non-crystalline In–Ga–Zn oxide with [In]:[Ga]:[Zn] = 1:1:2, Zn atom (with a share of the trapped electrons; neighbours O at 2.07, 2.12 and 2.15 Å; nearest metal Ga at 2.34 Å; 3.4 Å from the defect) at interstitial H (charge -1; as a hydroxyl; nearest metals Ga at 2.3 Å, Zn at 2.5 Å, Ga at 2.5 Å, Ga at 2.8 Å and Zn at 3.0 Å) by r2SCAN ΔSCF (remark: not checked against measurements; a learned potential made the glass; metals trap two of the electrons, and in HSE06 such forms are almost never as stable as charge +1; includes a lasting rearrangement of the glass; without the cell's charged background, about 0.2 eV higher per unit of positive charge) -> XPS chemical shift ΔE<sub>b</sub> of the Zn 2p level relative to its mean in the defect-free film 0.40 eV
H-terminated 4H-SiC(000-1) (one H per top C) with 1.0 H per nm² replaced by Br, reaction H(surface) + HBr(g) → Br(surface) + H2(g), periodic surface cell, 0.98 nm² in area by rev-vdW-DF2//r2SCAN+rVV10 (remark: r2SCAN+rVV10 missed its lab check on metals; on the hexagonally stacked one of this polytype's two terraces) -> avg. reaction energy, zero to current coverage 0.39 eV
bare rutile TiO<sub>2</sub>(110), ordered monolayer of the carboxylic acid C13H26O2 (R-COOH → RCOO* + H*, R = dodecyl, H* on a surface anion), Γ = 5.23 molecules nm⁻², 2/cell by rev-vdW-DF2 (remark: sensitive to the slab's thickness; not every molecule is bonded to the surface; protons moved, so the layer isn't quite the equation's product) -> number of gauche dihedrals in the tail chains 0 per cell, average number of molecule–surface bonds 1 per molecule, mean molecule–substrate oxygen–titanium bond distance 2.06 angstrom
Al(CH<sub>3</sub>)Cl* → Al(CH<sub>3</sub>)* + Cl* step on the (101) face of Al/Cu-terminated θ-CuAl<sub>2</sub> by rev-vdW-DF2 -> d<sub>TS</sub>(Al-Cl), breaking bond 2.75 angstrom, magnitude of the imaginary frequency at the transition state in the rigid-slab approximation 43 1/cm, net charge on the adsorbate at the saddle point (Bader partitioning) -0.18 e, zero-point energy contribution to the forward activation barrier -0.01 eV
homogeneous gas reaction in which ZrF<sub>4</sub> and GeH<sub>4</sub> swap ligands to yield ZrHF<sub>3</sub> and GeH<sub>3</sub>F by collision-limit rate theory on ωB97M-V//ωB97X-D3(BJ) (remark: not checked against measurements; no saddle was found, and the real rate may be far lower) -> log₁₀ of the upper-bound fraction of reactive collisions at 100 °C (infinite-pressure limit) -21.6, log₁₀ of the upper-bound fraction of reactive collisions at 200 °C (infinite-pressure limit) -16.8, log₁₀ of the upper-bound fraction of reactive collisions at 300 °C (infinite-pressure limit) -13.6, log₁₀ of the upper-bound fraction of reactive collisions at 400 °C (infinite-pressure limit) -11.4
Si, Co interstitial defect, charge 0, spin 1/2, about D3d symmetry, nucleus: Si with 4 Si at 2.35 to 2.36 Å, 7.05 Å from the atom with the most spin, mean of 12 alike by PBEsol on HSE06 geometries (remark: not HSE06's ground state; another electronic state than HSE06's; not a gapped ground state in this method) -> net spin within the atom's Voronoi cell 0.001 electrons
Cu (space group Fm-3m), cleavage fracture on a (111) plane decorated with In_Cu substitutional defects, In areal density 9.04 nm⁻², i.e. 1 per 2 in-plane primitive cells, uncharged cell, interlayer spacing 2.06 Å at the cut by RPBE on rescaled r2SCAN geometries (remark: not checked against measurements) -> change in unrelaxed cleavage energy per In atom with respect to the pristine crystal -0.75 eV, maximum traction under rigid separation (estimated at the r2SCAN peak-traction opening) 10.1 GPa, relative shift of the maximum traction from the pure-crystal value, estimated at the opening of maximum traction in r2SCAN -41.5 %
one extra Ag atom in carbon-doped silicon oxide (SiCOH) with a 1:3 methyl-to-Si ratio, charge state -1, E<sub>F</sub> at midgap, averaged over the lowest-energy site of each cell by DD-PBE0 on r2SCAN geometries (remark: not checked against measurements; the glass is a bond-switching model) -> solution energy referenced to the isolated Ag atom 2.70 eV